When LaScAl2O6 (space group P-3m1) is calculated with PET-OMAD-S (machine-learned potential), the V/N is 11.8 Å^3/atom.

We ran GGA-PBE on TaHf6B7 (space group No. 12) and found that its ρ is 11.41 g/cm^3, its average nearest-neighbour interatomic distance is 2.374 Å, its a is 11.24 Å, its b-axis lattice constant is 3.390 Å, its lattice parameter c is 10.18 Å and its cell angle beta (conventional cell) is 95.61 degrees.

We ran GGA-PBE on RhRu2 (space group No. 15) (remark: doubtful: it includes the strain energy of another functional's geometry) and found that its formation energy from the elements is 0.04 eV per atom.

We ran HSE06@PBE on LiNbO3-type MgSiO3 (uniaxially strained by +3% along [0001], zero transverse strain) and found that its calculated min. direct gap is 6.461 eV. As measured, unstrained MgSiO3 (enstatite, Pbca) has a band gap of 8.8 eV (300 K, normal-incidence specular reflectance).

When Sc (space group No. 229) is calculated with GGA-PBE, the density of states within about 0.2 eV of the Fermi energy is 2.566 states/eV per atom, the Fermi-surface average of vF is 2.252 10⁵ m/s, the modulus of rigidity (Hill average) is 10.54 GPa, the polycrystalline Young's modulus (Hill) is 29.68 GPa, the elastic modulus C11 is 54.50 GPa and the elastic modulus C12 is 53.16 GPa. When Sc (hcp, P63/mmc) is measured, the shear modulus is 28.8 GPa (polycrystal). When Sc (α, P63/mmc) is measured, the Young's modulus is 74.4 GPa (300 K).

When PI3 (space group No. 148) (8 GPa) is calculated with LDA, the hole effective mass (harmonic mean over directions) is 0.438 mₑ.

We ran PET-OMAD-S+D3(BJ) (machine-learned potential) on GaAlAg2Se4 (space group No. 82) and found that its V/N is 23.4 Å^3/atom.

We ran PBE+D3(BJ) on ordered Ga0.75Al0.25Sb (space group No. 156) and found that its V/N is 28.9 Å^3/atom.

When HfO2 (space group No. 29) is calculated with RPBE, the calculated E_gap is 4.40 eV. As measured, HfO2 (amorphous) has a band gap of 5.7 eV (electron energy loss spectroscopy).

When WK2Cl6 (space group No. 225) (1 GPa) is calculated with AM05, the V/N is 25.0 Å^3/atom.

We ran RPBE on WAsBr (space group No. 187) and found that its density of states within about 0.2 eV of the Fermi energy is 0.746 states/eV per atom.

We ran PET-OMat-S (machine-learned potential) on Al8EuCa (space group No. 65) and found that its modulus of rigidity (Hill average) is 21.75 GPa and its polycrystalline Young's modulus (Hill) is 57.84 GPa.

We ran BLYP+D3(BJ) on In2O3 (space group No. 148) (+1.8% shear, axes [0001] and [11-20]) and found that its energy relative to the unstrained structure is 0.627 meV/atom and its shear stress σs is 0.796 GPa.

When ordered Ge0.5Si0.5O2 (space group No. 44) (2.5 GPa) is calculated with r²SCAN, the calculated min. direct gap is 5.017 eV.

When Sn4C3Ge (space group No. 156) (8 GPa) is calculated with LDA, the density of states within about 0.2 eV of the Fermi energy is 0.229 states/eV per atom.

We ran MACE-MPA-0 (machine-learned potential) on ordered W0.5Mo0.5O3 (space group No. 11) and found that its lowest optical-branch frequency at the BZ center (negative for an imaginary mode) is -127.3 cm^-1.